CoPd (P4/mmm) was studied in DFT (LDA), where its direction-averaged ρλ equals 5.699 10⁻¹⁶ Ω m², its basal-plane resistivity scaling figure of merit (ρ_0λ) equals 5.570 10⁻¹⁶ Ω m², its bulk resistivity × MFP, c direction equals 5.976 10⁻¹⁶ Ω m² and its mixing enthalpy (reference states: Pd and Co, both in space group Fm-3m) equals 96.16 meV/atom.